Calculated properties

[PBEsol] Si: silicon with 2 B and 1 N added, and 2 Si removed, in charge state −1, structure d2b167: energy from the start = -0.45 eV